Simulation summary

DFT (r2SCAN) gives the (11-20) surface of SrCuBi [R3m] (6.9 Å film) a mean distance to the closest neighbouring atom of 2.763 Å, a film thickness (nucleus to nucleus) of 4.996 Å and a separation of the closest pair of atoms of 2.576 Å.

hybrid DFT (HSE06) predicts that the (0 1 0) surface of Na<sub>2</sub>Cu<sub>2</sub>ZrS<sub>4</sub> [C2/m, No. 12] (7.4 Å thick layer) has a mean distance to the closest neighbouring atom of 2.392 Å, a film thickness (nucleus to nucleus) of 6.270 Å and a separation of the closest pair of atoms of 2.210 Å.